{"formula": "Ni12RhGa3", "sg": "P4/mmm, tetragonal", "xc": "r²SCAN", "saturation magnetization [T]": 0.41, "spin polarization ratio at the Fermi level [%]": -42}